DFT-r2SCAN run on Ni6Ga5 (C2/m) finished: Bader volume averaged over Ni sites = 11.9 Å3, Bader volume averaged over Ga sites = 12.6 Å3